Calculated properties

[r²SCAN] amorphous InGaZnO4, Zn atom (bonded to 4 O; 3.62 Å from the defect) at an O vacancy (charge 0; the missing O was bonded to 2 Ga and 2 Zn; nearest metals Ga at 1.4 Å, Zn at 1.6 Å, Zn at 2.3 Å, Ga at 2.4 Å and Zn at 3.5 Å) (remark: not checked against measurements; a learned potential made the glass; with the core hole its sign may differ): initial-state Zn 1s binding-energy shift (relative to its element's mean in the defect-free film) = -0.08 eV, initial-state Zn 1s binding-energy shift (relative to the same atom without the defect) = -0.09 eV